Simulation summary

[r2SCAN] telluropalladinite (Pd₉Te₄), (110) surface plane, 3 Pd termination above Pd: γ_surf = 0.72 J/m^2
[r2SCAN with HSE06 band edges] Ca2ZrO4 [Pbam], interstitial Zr (remark: further charges may be stable): N_unpaired (q = +4) = 0.00, N_unpaired (q = +3) = 1, N_unpaired (q = +2) = 2, N_unpaired (q = +1) = 1, N_unpaired (q = 0) = 2